Calculations on Si2GeC in P-4m2 with DFT (LDA) yield a bulk modulus B of 130 GPa.

Calculations on the (001) hafnium titanate surface in P21, no. 4 (10.1 Å film) with DFT-PBEsol yield an ionisation energy of 4.50 eV.